When trigonal SrRuIrS6 (No. 149) is calculated with HSE06, the wavenumber of the lowest-lying optical phonon at the Brillouin zone centre (negative if imaginary) is -74.45 cm⁻¹.
When tetragonal RbKMgH4 (No. 107) is calculated with PBEsol, the wavenumber of the lowest-lying optical phonon at the Brillouin zone centre (negative if imaginary) is 94.81 cm⁻¹, the orientationally averaged electronic relative permittivity ε_r,∞ is 3.348, the mean long-wavelength refractive index is 1.830 and the refractive index difference n_e − n_o is -0.040.